PBEsol predicts that Ni_Al at the Σ3 (111)[1-10] STGB in CsCl-type NiAl (areal concentration: one antisite defect in every 0.57 nm²) (remark: not checked against measurements) has a segregation energy from a substitutional site in bulk NiAl (negative if bound) (most stable site) of -0.06 eV.